Calculated properties

Q: What does r²SCAN give for Co5Nb3B2 [P4/mbm]?
A: The states at the Fermi level per eV per atom of its element (Nb 4d) is 0.90, the states at the Fermi level per eV per atom of its element (Co 3d) is 0.38 and the states at the Fermi level per eV per atom of its element (B 2p) is 0.24.